Calculated properties

| formula | case | method | remark | result |
|---|---|---|---|---|
| clean W(110) | tris(methylcyclopentadienyl)yttrium adsorbed, lateral cell area 1.13 nm², under 10 Pa of gas | transition-state theory on optB88-vdW//r2SCAN+rVV10 | not checked against measurements; crowded by its periodic images; the adsorbed molecule has a nearly broken bond | log10 of the equilibrium fractional coverage of the molecular (non-dissociated) precursor state at 250 °C, ignoring its reactions 0.0 |
| clean Ru(0001) | dimethylbis(methylcyclopentadienyl)hafnium adsorbed on a full inhibitor layer of butanethiol (bound by BuSH → C4H9S* + ½ H2; 5.7 per nm²), lateral cell area 1.57 nm², under 10 Pa of gas | transition-state theory on optB88-vdW//r2SCAN+rVV10 | not checked against measurements; with estimated vibrations | log10 of the equilibrium fractional coverage of the molecular (non-dissociated) precursor state at 250 °C, ignoring its reactions -7.7 |
| amorphous SiO2 with 4.1 OH per nm² | MoCl5 adsorbed on a full inhibitor layer of (dimethylamino)dimethyl(octyl)silane (bound by SiMe2(nOct)(NMe2) + H* → SiC10H23* + C2H7N; 2.8 per nm²), less one molecule per cell,, 1.45 nm² cell, gas at 10 Pa | transition-state theory on rev-vdW-DF2//r2SCAN+rVV10 | not checked against measurements; a better pose may have been missed; one patch of a glass that a learned potential made; the reference layer relaxed to a lower form; the slab has a lower form; with estimated vibrations | log10 of the equilibrium fractional coverage of the molecular (non-dissociated) precursor state at 400 °C, ignoring its reactions -9.0 |
| bare (100) face of TiN | Mo(CO)6 adsorbed on a full inhibitor layer of methanesulfonic acid (bound by MeSO3H → CH3SO3* + ½ H2; 5.6 per nm²), lateral cell area 1.78 nm², under 10 Pa of gas | transition-state theory on r2SCAN+rVV10 | not checked against measurements; with estimated vibrations | log10 of the equilibrium fractional coverage of the molecular (non-dissociated) precursor state at 250 °C, ignoring its reactions -9.9 |
| amorphous MoO3 with 4.1 OH per nm² (a model of molybdenum's native oxide) | bis(ethylcyclopentadienyl)ruthenium adsorbed on a full inhibitor layer of 3-hexyne (bound by hexyne + H* → C6H11*; 2.7 per nm²), less one molecule per cell,, 1.46 nm² cell, gas at 10 Pa | transition-state theory on r2SCAN+rVV10 | not checked against measurements; one patch of a glass that a learned potential made; with estimated vibrations | log10 of the equilibrium fractional coverage of the molecular (non-dissociated) precursor state at 250 °C, ignoring its reactions -7.5 |
| bare Cu(111) | bis(ethylbenzene)molybdenum adsorbed, 1.48 nm² cell, gas at 10 Pa | transition-state theory on rev-vdW-DF2//r2SCAN+rVV10 | this method missed its lab check on desorption; a structure isn't fully relaxed; crowded by its periodic images; the adsorbed molecule is an ion | log10 of the equilibrium fractional coverage of the molecular (non-dissociated) precursor state at 250 °C, ignoring its reactions -1.5 |
| surface-hydroxylated (1̄11)-oriented monoclinic HfO₂ carrying 2.3 terminally bound and 2.3 bridged OH per nm² | (cyclopentadienyl)tris(dimethylamido)hafnium adsorbed, lateral cell area 1.31 nm², under 10 Pa of gas | transition-state theory on ωB97M-V//r2SCAN+rVV10 | not checked against measurements | log10 of the equilibrium fractional coverage of the molecular (non-dissociated) precursor state at 250 °C, ignoring its reactions -3.8 |
| amorphous Al₂O₃ with 7.2 OH/nm² | bis(acetylacetonato)dioxomolybdenum adsorbed on a full inhibitor layer of bis(dimethylamino)dimethylsilane (bound by SiMe2(NMe2)2 + H* → SiC4H12N* + C2H7N; 1.8 per nm²), lateral cell area 1.11 nm², under 10 Pa of gas | transition-state theory on optB88-vdW//r2SCAN+rVV10 | not checked against measurements; crowded by its periodic images; one patch of a glass that a learned potential made; the slab has a lower form; with estimated vibrations | log10 of the equilibrium fractional coverage of the molecular (non-dissociated) precursor state at 250 °C, ignoring its reactions -5.6 |
| clean Mo(110) | AlCl3 adsorbed on a full inhibitor layer of (dimethylamino)trimethylsilane (bound by SiMe3(NMe2) → SiC5H14N* + ½ H2; 2.0 per nm²), less one molecule per cell,, lateral cell area 1.54 nm², under 10 Pa of gas | transition-state theory on optB88-vdW//r2SCAN+rVV10 | not checked against measurements; with estimated vibrations | log10 of the equilibrium fractional coverage of the molecular (non-dissociated) precursor state at 250 °C, ignoring its reactions 0.0 |
| clean Co(0001) | H2O adsorbed on a full inhibitor layer of acetic acid (bound by AcOH → C2H3O2* + ½ H2; 6.8 per nm²), lateral cell area 1.47 nm², under 10 Pa of gas | transition-state theory on rev-vdW-DF2//r2SCAN+rVV10 | r2SCAN+rVV10 missed its lab check on layers' densities and losses | log10 of the equilibrium fractional coverage of the molecular (non-dissociated) precursor state at 250 °C, ignoring its reactions -7.6 |
| ZnO(0001) (wurtzite, hydroxylated, bridging OH 5.6/nm²) | tetrakis(ethylmethylamido)hafnium adsorbed, lateral cell area 1.08 nm², under 10 Pa of gas | transition-state theory on HSE06-D3(BJ)//r2SCAN+rVV10 | not checked against measurements; includes a rearrangement of the surface; the polar slab has an unscreened field | log10 of the equilibrium fractional coverage of the molecular (non-dissociated) precursor state at 250 °C, ignoring its reactions 0.0 |